Computed values

We ran HSE06-D3(BJ)//r2SCAN+rVV10 with a ωB97M-V cluster correction on the reaction O-H* + SiMe4 → O-SiMe3* + CH4 (first ligand exchange) on α-cristobalite SiO2(101) with 4.9 single silanols per nm² (1.63 nm² cell) (remark: r2SCAN+rVV10 missed its lab check on barriers) and found that its barrier height ΔE‡ referenced to the adsorbed reactant state is 1.91 eV, its TS energy relative to isolated reactants is 1.44 eV, its reverse activation energy relative to the adsorbed products is 3.29 eV and its overall energy barrier including desorption (largest rise from any state to a subsequent one) is 1.91 eV.
We ran HSE06-D3(BJ)//r2SCAN+rVV10 on the etch step (*Ge)2GeF2 + HF(g) + HF(g) → (*Ge)GeF3 + *GeH + HF(g) (HF breaking the Ge-Ge back bond, with a second HF as the proton's relay; once the site has reacted with 1 HF) on (111) surface of germanium with every outermost atom terminated by a single hydrogen atom (simulation cell of 1.25 nm²) (remark: r2SCAN+rVV10 missed its lab check on barriers; a lower path may exist) and found that its ΔE‡ relative to the adsorbed reactants is 2.67 eV, its TS energy relative to isolated reactants is 1.81 eV and its reverse activation energy relative to the adsorbed products is 2.05 eV.